First-principles data

zirconium titanium nitride ZrTiN₂ [R3̄m]
functional: DFT (LDA)
density of states N(E) averaged over approximately E_F ± 0.2 eV: 0.397 states/eV per atom
⟨v_F⟩: 6.722 10⁵ m/s

copper tin oxide CuSnO₂ [P4mm], ultrathin sheet, 1 layer
functional: DFT-PBEsol
remark: doubtful
density of states N(E) averaged over approximately E_F ± 0.2 eV: 0.279 states/eV per atom

calcium monosilicide, film, in (001) orientation,, about 8 Å thick, with Y for the outermost Ca
functional: DFT-PBEsol
density of states N(E) averaged over approximately E_F ± 0.2 eV: 0.484 states/eV per atom

Nb₂Mo₃ intermetallic [C2/m], (100) surface plane, 6.5 Å film
functional: DFT-PBEsol
density of states N(E) averaged over approximately E_F ± 0.2 eV: 1.171 states/eV per atom

lanthanum copper silicide LaCu₂Si₂ [I4/mmm], (100) surface plane, 6.2 Å film
functional: DFT-PBEsol
density of states N(E) averaged over approximately E_F ± 0.2 eV: 0.610 states/eV per atom

tungsten rhenium sulfide WReS₄ [Cm], ultrathin sheet, 2 layers
functional: optB88-vdW
density of states N(E) averaged over approximately E_F ± 0.2 eV: 0.499 states/eV per atom

palladium nickel silicide PdNiSi₂ [P2₁], (001) surface plane, 4.6 Å film
functional: DFT-PBEsol
density of states N(E) averaged over approximately E_F ± 0.2 eV: 0.384 states/eV per atom

TaMoGe₂Si₂, film, in (100) orientation,, about 8 Å thick (on the ordered crystal's own axes), with Pd for the outermost Ge
functional: DFT-PBEsol
density of states N(E) averaged over approximately E_F ± 0.2 eV: 0.711 states/eV per atom

zirconium tungsten carbide ZrWC₂ [P6̄m2], (112̄0) surface plane, 4.6 Å film
functional: DFT-PBEsol
density of states N(E) averaged over approximately E_F ± 0.2 eV: 0.804 states/eV per atom

PdNiGeSi [Pmn21], (100) surface, 3.4 Å film
functional: DFT-PBE
density of states N(E) averaged over approximately E_F ± 0.2 eV: 0.538 states/eV per atom

PdAuSn8 [C222]
functional: DFT-r2SCAN
remark: doubtful
density of states N(E) averaged over approximately E_F ± 0.2 eV: 0.400 states/eV per atom

1T-platinum ditelluride(112̄0), 10.1 Å film
functional: DFT-PBE
density of states N(E) averaged over approximately E_F ± 0.2 eV: 0.466 states/eV per atom